Computed values

Task: estimate the r2SCAN result for TaRu2In [Fm-3m, no. 225] (strained +2.25% in shear between [110] and [001]) (remark: doubtful: the average over energy may be far from the value at the Fermi level itself, and can even change the other way).
Answer: density of states within about 0.2 eV of the Fermi level 0.119 states/eV per atom

Task: estimate the N12-SX result for Ta3Ir4Al [P4/mmm].
Answer: density of states within about 0.2 eV of the Fermi level 0.445 states/eV per atom

Q: What does r2SCAN give for ZrTi3Co2Pb2 [Pm, no. 6]?
A: The density of states within about 0.2 eV of the Fermi level is 0.744 states/eV per atom.

Task: estimate the PBEsol result for MoCu5 [Cmmm].
Answer: density of states within about 0.2 eV of the Fermi level 0.529 states/eV per atom